Simulation summary

DFT-PBEsol predicts that the F_O substitutional defect in the TiN(001)/m-HfO$_2$(010)/TiN(001) heterostructure with 7.5 O/nm² in excess (1.6 Å from the outermost atomic plane of the electrode at interface 1, coordinated by 1 Hf and 1 Ti, 9.4×10¹³ cm⁻²) (remark: one site in one model; only its sign was checked against measurements) has a shift of the electron barrier (positive if the effective work function rises) of -0.07 eV.